r2SCAN gives double perovskite Sr2CdWO6 (P21/c) a lattice thermal conductivity along the a axis at 300 K from the Boltzmann transport equation with r2SCAN of 2.67 W/mK, a κ$_{ph}$(300 K) parallel to b from the Peierls–Boltzmann equation at the r²SCAN level of 2.52 W/mK, a lattice contribution to the c-axis thermal conductivity at 300 K from Boltzmann transport theory at the r2SCAN level of 2.78 W/mK, a cutoff MFP giving half of the total lattice thermal conductivity at 300 K by the BTE with the r2SCAN meta-GGA of 20.1 nm, an average lattice thermal conductivity κ$_{L}$ at 300 K without isotope scattering (Boltzmann transport equation, r2SCAN) of 2.71 W/mK and a fractional four-phonon contribution to the inverse lifetime of heat-carrying phonons at 300 K from Boltzmann transport theory at the r2SCAN level of 10.4 %.
r2SCAN gives Er$_{2}$O$_{2}$Te (I4/mmm, no. 139) a mass density of 8.88 g/cm3 and an E$_{compound}$ − E$_{competing}$ phases of -103 meV per atom.
phonons at Γ and the response to a field (r2SCAN+rVV10) predicts that Ta2Se9 (P-1) has an ε$_{static}$ as supplied to AMSET of 12.9 and an effective POP energy of 12 meV.
r2SCAN gives ErCoGe$_{2}$ (Cmcm, no. 63) a mass density of 8.99 g/cm3, an E$_{compound}$ − E$_{competing}$ phases of 26 meV per atom and a DOS at the Fermi level of 0.41 per eV per atom.
r2SCAN+rVV10, without spin-orbit coupling, over all directions predicts that ordered In$_{1.5}$Ga$_{0.5}$O$_{3}$ (R$\bar{3}$, no. 148) has an effective mass of electrons of 0.22 m_e.
r2SCAN with independent particles and HSEsol's gap, at long wavelengths gives ZrPtSn (F-43m) (gap: own, wavelength: 2000, thickness: 500) a static refractive index in the independent-particle approximation of 3.822 and an IPA birefringence Δn(0) in the static limit of 0.000.
r2SCANh predicts that Li$_{2}$Ti$_{4}$O$_{9}$ (P$\bar{3}$c1, no. 165) has a volume per atom of 10 Å³/atom.
r2SCAN+rVV10 predicts that MgZrBi (P4/nmm, no. 129) has a volume per atom of 24 Å³/atom.